formula; symmetry; functional; atomic volume [Å^3/atom]
tetragonal La2MnIr3As4 (lanthanum manganese iridium arsenide); P-4m2; SevenNet-0 (machine-learned potential); 19.2
cubic LuCu5; -; PBEsol; 13.5